4H-SiC (space group P63mc), As on Si's site next to Sc on Si's site, 4H polytype, charge +1, spin 1/2, on the hexagonal site of Si and the quasi-cubic site of Si, about Cs symmetry, nucleus: Si with 4 C at 1.86 to 1.90 Å, 1.88 Å from the atom with the most spin | PBEsol on HSE06 geometries (remark: the isotropic part lacks core polarization) | isotropic ²⁹Si hyperfine coupling a: 14.9 MHz | axial ²⁹Si hyperfine coupling b (A∥ = a + 2b): 0.10 MHz